Calculated properties

DFT-PBEsol gives tetragonal Co8RhPt (P4/m) a ΔE_mix vs. I4/m Co4Pt and I4/m Co4Rh of 0.558 meV atom⁻¹, a ν_VRH of 0.309, a polycrystalline longitudinal sound velocity of 5.833 km/s, a transverse wave speed cT in a polycrystalline solid of 3.064 km/s and a θD from elastic constants of 454.0 K.